Task: estimate the optB88-vdW result for Ba2SrTi3O9 in P4mm (+3% biaxial strain in the (100) plane).
Answer: calculated band gap 1.84 eV

Task: estimate the HSE06@PBE result for Ge₃Si₃N₈ in P6̄ ((0001) plane strained biaxially by +3%).
Answer: calculated band gap 3.96 eV

Q: What does BLYP give for Y₂PtZn in P4/mmm?
A: The calculated band gap is 0.00 eV.

Q: What does GGA-PBEsol give for CeLaRu₄ in F4̄3m?
A: The calculated band gap is 0.00 eV.